First-principles data

a-Ga-Zn-O (cation ratio Ga:Zn = 1:2), O atom (bonded to 2 Ga and 1 Zn; to 2 Ga and 2 Zn without the defect; 2.67 Å from the defect) at interstitial H (charge +1; as a hydroxyl; nearest metals Zn at 2.3 Å, Zn at 2.4 Å, Ga at 2.5 Å, Zn at 2.5 Å and Zn at 2.5 Å) by HSE06 on r²SCAN geometries (remark: such values missed their lab check; a learned potential made the glass) -> C_Q (e²qQ/h) of ¹⁷O 4.99 MHz